{"formula": "AuIrF₆", "sg": "No. 2", "xc": "DFT-r2SCAN", "quadrupole coupling size (Ir) [MHz]": 539, "highest NQR line (Ir) [MHz]": 298}
{"formula": "Sc6AuSb2", "sg": "P-62m", "xc": "DFT-r2SCAN", "quadrupole coupling size (Sb) [MHz]": 7.50, "highest NQR line (Sb) [MHz]": 2.25}
{"formula": "LaIrIn₄", "sg": "No. 51", "xc": "DFT-r2SCAN", "quadrupole coupling size (Ir) [MHz]": 138, "highest NQR line (Ir) [MHz]": 69.8}
{"formula": "K2Hg2CdTe4", "sg": "C2/m", "xc": "r2SCAN+rVV10", "quadrupole coupling size (Hg) [MHz]": 153, "highest NQR line (Hg) [MHz]": 85.3}
{"formula": "Ca2IrPtZn", "sg": "Imm2", "xc": "DFT-r2SCAN", "quadrupole coupling size (Ir) [MHz]": 629, "highest NQR line (Ir) [MHz]": 326, "field gradient Vzz (Pt) [×10²¹ V/m²]": -40.2, "field gradient's asymmetry (Pt)": 0.46}
{"formula": "BaAuAl₂", "sg": "No. 63", "xc": "DFT-r2SCAN", "quadrupole coupling size (Au) [MHz]": 207, "highest NQR line (Au) [MHz]": 112}
{"formula": "Ti₂AuGa₃", "sg": "No. 44", "xc": "DFT-r2SCAN", "quadrupole coupling size (Au) [MHz]": 88.3, "highest NQR line (Au) [MHz]": 44.5}
{"formula": "CoPdIrO6", "sg": "P-31c", "xc": "r2SCAN+U", "quadrupole coupling size (Ir) [MHz]": 144, "highest NQR line (Ir) [MHz]": 72.0}
{"formula": "C12H11Cl2HgNOS", "sg": "P-1", "xc": "r2SCAN+rVV10", "quadrupole coupling size (Hg) [MHz]": 476, "highest NQR line (Hg) [MHz]": 245}
{"formula": "caesium auride oxide", "sg": "No. 194", "xc": "r2SCAN+rVV10", "quadrupole coupling size (Au) [MHz]": 36.3, "highest NQR line (Au) [MHz]": 18.2}
{"formula": "Cu₂Au₂Zn", "sg": "No. 12", "xc": "DFT-r2SCAN", "quadrupole coupling size (Au) [MHz]": 87.7, "highest NQR line (Au) [MHz]": 48.1}
{"formula": "SrAu₂Ga", "sg": "No. 62", "xc": "DFT-r2SCAN", "quadrupole coupling size (Au) [MHz]": 369, "highest NQR line (Au) [MHz]": 199}
{"formula": "Rb₂Au₂P₂S₆", "sg": "No. 12", "xc": "r2SCAN+rVV10", "quadrupole coupling size (Au) [MHz]": 692, "highest NQR line (Au) [MHz]": 346}
{"formula": "Ca₂Ir₂Sn", "sg": "No. 15", "xc": "DFT-r2SCAN", "quadrupole coupling size (Ir) [MHz]": 285, "highest NQR line (Ir) [MHz]": 154}
{"formula": "Rb₂HgPb", "sg": "No. 63", "xc": "DFT-r2SCAN", "quadrupole coupling size (Hg) [MHz]": 510, "highest NQR line (Hg) [MHz]": 260}
{"formula": "TiAuSi2", "sg": "Cmcm", "xc": "DFT-r2SCAN", "quadrupole coupling size (Au) [MHz]": 224, "highest NQR line (Au) [MHz]": 115}
{"formula": "Mg2Ir", "sg": "I4/mmm", "xc": "DFT-r2SCAN", "quadrupole coupling size (Ir) [MHz]": 164, "highest NQR line (Ir) [MHz]": 81.9}
{"formula": "Sr₂IrGa₇", "sg": "No. 115", "xc": "DFT-r2SCAN", "quadrupole coupling size (Ir) [MHz]": 312, "highest NQR line (Ir) [MHz]": 156}
{"formula": "Rb₂Hg₂CdSe₄", "sg": "No. 12", "xc": "r2SCAN+rVV10", "quadrupole coupling size (Hg) [MHz]": 211, "highest NQR line (Hg) [MHz]": 111}
{"formula": "MgIrPdGa", "sg": "No. 47", "xc": "DFT-r2SCAN", "quadrupole coupling size (Ir) [MHz]": 93.4, "highest NQR line (Ir) [MHz]": 46.7}
{"formula": "Sc4Ni2Ir", "sg": "R-3m", "xc": "DFT-r2SCAN", "quadrupole coupling size (Ir) [MHz]": 23.9, "highest NQR line (Ir) [MHz]": 11.9}
{"formula": "RuAuAl₂", "sg": "No. 65", "xc": "DFT-r2SCAN", "quadrupole coupling size (Au) [MHz]": 290, "highest NQR line (Au) [MHz]": 164}
{"formula": "Ba₈NiPd₂", "sg": "No. 12", "xc": "r2SCAN+rVV10", "quadrupole coupling size (Pd) [MHz]": 117, "highest NQR line (Pd) [MHz]": 34.1}
{"formula": "La6PdAu", "sg": "I4/mmm", "xc": "DFT-r2SCAN", "quadrupole coupling size (Au) [MHz]": 61.6, "highest NQR line (Au) [MHz]": 30.8}